compound, space group, functional, result
orthorhombic LiO2I, "Cmcm, orthorhombic", rev-vdW-DF2, density 4.321 g/cm³; mean distance to the nearest neighbour 1.938 Å; lattice constant a 5.622 Å; lattice constant c 6.207 Å; mean distance from the I site to its 2 nearest neighbours 1.907 Å
Pt5NiSnSi2, I-4m2, r2SCAN, density 13.68 g/cm³; mean distance to the nearest neighbour 2.452 Å; lattice constant a 3.912 Å; lattice constant c 19.17 Å; mean distance from the Sn site to its 8 nearest neighbours 2.758 Å